First-principles data

Formula  Space group  Method  Remark  ΔHf [eV per atom]  observed
Mg2GdCu  #139  HSE  -  0.06  -
In2GaBAs4  #121  HSE  -  -0.18  -
ordered Ba0.5Sr0.5ZnCl4  #82  PET-OMat-S (machine-learned potential)  -  -2.01  -
Ni2GaSnAl  #10  r²SCAN  -  -0.36  -
ordered Al0.5Ga1.5NAs  #160  GGA-PBEsol  -  -0.19  -
NdS3  Cmcm  rev-vdW-DF2  -  -1.34  -
Ti3SSe3Te2  P3m1  HSE06+D3(BJ)  doubtful: it includes the strain energy of another functional's geometry  -1.15  -
SrLi6F8  #148  PET-MAD-S 1.6 (machine-learned potential)  -  -3.33  -
VRhTe  F-43m  GGA-PBEsol  -  -0.13  -
NaBH4  #63  LDA  -  -0.42  NaBH4 (Fm-3m): formation enthalpy = -191.84 kJ/mol (single crystal, 298.15 K, solution calorimetry)
HfTaMoS6  #146  r²SCAN+rVV10  -  -1.29  -
Mg2PbSnS4  #10  TPSS  doubtful: it includes the strain energy of another functional's geometry  -0.98  -
VMoPtNi  #47  SCAN  doubtful: it includes the strain energy of another functional's geometry  -0.40  -
PtAu2Ni4  #65  MACE-MPA-0 (machine-learned potential)  -  0.06  -
Ag3CuY4Te8  #81  GGA-PBEsol  -  -0.66  -
Ga4AlN3As2  Cm  r²SCAN+SOC  doubtful: it includes the strain energy of another functional's geometry  -0.46  -
GeSeS  #127  mBEEF  -  0.15  -
Ta4ReSe10  #8  HSE06+D3(BJ)  doubtful: it includes the strain energy of another functional's geometry  -0.86  -
Pb2NaCuS2F2  #115  TM  doubtful: it includes the strain energy of another functional's geometry  -1.23  -
MgZn5Se2Te4  #156  r²SCAN  -  -0.70  -
CaSn2Te3  #71  MACE-MPA-0 (machine-learned potential)  -  -0.74  -
Cd2HgS2Te  Cm  GGA-PBEsol  -  -0.39  -
Cs3OsS4  I4/mmm  LAK  doubtful: it includes the strain energy of another functional's geometry  -0.80  -
Y2As  P4/nmm  rMS-RPBEl  -  -0.97  -
Hg3Zn3SSe5  #156  r²SCAN  -  -0.50  -
ordered PbHgSe0.5Te1.5  #115  HSE  -  -0.23  -
LaAu4Zn3  #123  GGA-PBEsol  -  -0.36  -
ordered YP0.25Sb0.75  #65  HSE  doubtful: it includes the strain energy of another functional's geometry  -1.47  -
LaAu4In3  #123  PET-OMAD-S (machine-learned potential)  -  -0.31  -
TaRuCu4  F-43m  GGA-PBEsol  -  -0.02  -
TiMo3  Immm  RPA@r²SCAN  -  -0.11  -
RbGaAsH  P63mc  MACE-MPA-0+D3(BJ) (machine-learned potential)  -  -0.41  -